Simulation summary

We ran MACE-MPA-0 (machine-learned potential) on BaCu2In (space group P6_3/mmc, no. 194) (remark: without LO-TO splitting) and found that its top optical phonon is 173 cm-1.

When PtSeTe (space group P2_1/m, no. 11) is calculated with optB88-vdW (remark: doubtful: it relaxed to a cell whose proportions differ from the given one's by over 8%), the density of states within about 0.4 eV of the Fermi level is 0.343 states/eV per atom.

When the (001) surface of MgYPd (space group Pnma) (17.1 Å film) is calculated with HSE06 hybrid DFT, the calculated band gap is 0.0 eV.

We ran r2SCAN+SOC on neutral V_{Nb} in Ta2NbWS8 (space group P3m1, no. 156) (supercell size: 48 atoms) and found that its density of states within about 0.4 eV of the Fermi level is 0.440 states/eV per atom.

When the (100) surface of Cu8Se (space group I4/mmm) (7.8 Å film) is calculated with optPBE-vdW (remark: doubtful), the density of states within about 0.2 eV of the Fermi level is 0.309 states/eV per atom.

We ran r2SCAN meta-GGA on Ca_{Mg} in MgGd3O (space group R-3m, no. 166) (on 1 of 6 sublattice sites) and found that its substitution energy is 1.2 eV.

When the (11-20) face of Mg2Pb2SnS5 (space group R-3m, no. 166) (3.9 Å thin film) is calculated with r2SCAN meta-GGA (remark: doubtful: it includes the strain energy of another functional's geometry), the surface energy is 0.2 J/m2.

When the (10-10) face of Cs3F2Cl (space group P-3m1, no. 164) (11.4 Å thin film) is calculated with HSE06 hybrid DFT, the calculated smallest direct gap is 5.353 eV.

When ZrTi2Sn2S10 (space group C2/m, no. 12) is calculated with r2SCAN+rVV10, the mean electron mass is 0.60 m_e.

We ran r2SCAN meta-GGA on Co_{Ni} in wolframite-type NiMoO4 (on 1 of 4 sublattice sites) (remark: not the ground state) and found that its net spin moment of the cell is 9 μB and its largest spin moment on one atom is 2.583 μB.

When neutral Zr_{Pd} (site 2 of 2) in ZrPd3 (space group I4/mmm, no. 139) (supercell size: 32 atoms) is calculated with MS0, the density of states within about 0.4 eV of the Fermi level is 0.415 states/eV per atom.

When the (100) face of HfRuPtSi2 (space group I-4m2, no. 119) (3.9 Å thin film) is calculated with HISS+SOC (remark: doubtful), the density of states within about 0.2 eV of the Fermi level is 0.252 states/eV per atom.

We ran vdW-DF3-opt2 on ordered Hf0.5Ti0.5Se1.5Te0.5 (space group Pm, no. 6) and found that its density of states within about 0.4 eV of the Fermi level is 0.328 states/eV per atom.

We ran vdW-DF-cx on MgYNi2Si2 (space group P-3m1, no. 164) and found that its density of states within about 0.2 eV of the Fermi level is 0.521 states/eV per atom.

When ordered LaPd2Sb1.5As0.5 (space group P-4m2, no. 115) is calculated with r2SCAN meta-GGA, the lattice constant a is 4.654 Å and the lattice constant c is 10.25 Å.

We ran HSE06 hybrid DFT on Ir substituting for Co in UCoGa5 (space group P4/mmm) (1 in 4) and found that its substitution energy is -1.7 eV.